{"compound": "breithauptite (NiSb)", "space_group": "P63/mmc", "system": "(10-10) surface, 6.9 Å film", "method": "PET-OMat-S (machine-learned potential)", "surface energy [J/m2]": 0.84}
{"compound": "(112̄0)-oriented rhombohedral Ti₂NO surface", "space_group": "R3̄m, No. 166", "system": "film thickness 4.5 Å", "method": "SevenNet-l3i5 (machine-learned potential)", "surface energy [J/m2]": 1.93}
{"compound": "Li2TaNbO6", "space_group": "Amm2", "system": "(010) surface, 6.6 Å film", "method": "MACE-MPA-0 (machine-learned potential)", "surface energy [J/m2]": 0.25}
{"compound": "FeCo4", "space_group": "Immm", "system": "(001) surface, 12.6 Å film", "method": "PET-OMat-S (machine-learned potential)", "surface energy [J/m2]": 2.42}
{"compound": "CsICl2", "space_group": "R-3m", "system": "(10-10) surface, 3.6 Å film", "method": "PBEsol", "surface energy [J/m2]": 0.09}
{"compound": "(010)-oriented orthorhombic SrCaH₄ surface", "space_group": "Pmc2₁, No. 26", "system": "film thickness 6.9 Å", "method": "PBEsol", "surface energy [J/m2]": 0.70}
{"compound": "TiTaRu2", "space_group": "P4/mmm", "system": "(110) surface, 8.7 Å film", "method": "PBE", "remark": "doubtful: it includes the strain energy of another functional's geometry", "surface energy [J/m2]": 2.20}
{"compound": "LaTaO4", "space_group": "C2/c", "system": "(010) surface, 5.7 Å film", "method": "MACE-MPA-0+D3(BJ) (machine-learned potential)", "surface energy [J/m2]": 1.31}
{"compound": "(101̄0)-oriented rhombohedral NaLaTe₂ surface", "space_group": "R3̄m, No. 166", "system": "film thickness 5.3 Å", "method": "r2SCAN", "surface energy [J/m2]": 0.51}
{"compound": "NiRu", "space_group": "P4/mmm", "system": "(110) surface, 5.4 Å film", "method": "PET-OMat-S (machine-learned potential)", "surface energy [J/m2]": 2.48}
{"compound": "WTiO4", "space_group": "Cmmm", "system": "(100) surface, 13.3 Å film", "method": "r2SCAN", "surface energy [J/m2]": 0.92}
{"compound": "(010)-oriented orthorhombic HfW₂TiO₈ surface", "space_group": "Cmmm, No. 65", "system": "film thickness 10.3 Å", "method": "r2SCAN", "remark": "doubtful: it includes the strain energy of another functional's geometry", "surface energy [J/m2]": 1.22}
{"compound": "(112̄0)-oriented trigonal InAlNSb surface", "space_group": "P3m1, No. 156", "system": "film thickness 3.9 Å", "method": "PBEsol", "surface energy [J/m2]": 0.25}
{"compound": "B19 TiPt", "space_group": "Pmma", "system": "(100) surface, 6.9 Å film", "method": "PET-MAD-S 1.6 (machine-learned potential)", "surface energy [J/m2]": 1.91}
{"compound": "(101)-oriented tetragonal PdNi₂ surface", "space_group": "I4/mmm, No. 139", "system": "film thickness 10.3 Å", "method": "LDA", "remark": "doubtful: it includes the strain energy of another functional's geometry", "surface energy [J/m2]": 2.70}
{"compound": "(001)-oriented rock-salt niobium monocarbide surface", "space_group": "Fm3̄m, No. 225", "system": "film thickness 17.9 Å", "method": "RPBE", "remark": "doubtful: it includes the strain energy of another functional's geometry", "surface energy [J/m2]": 1.19, "measured": "NbC (Fm-3m): mean surface energy 2.35 J/m²"}